First-principles data

crystal & space group & theory & magnetization allowing for noncollinear spins [T] & E$_{FM}$ − E$_{min}$ (minimum over collinear and non-collinear orders) [meV per magnetic atom] \\
\hline
MnNiAl & I4mm & DFT-r2SCAN & 0.00 & 25 \\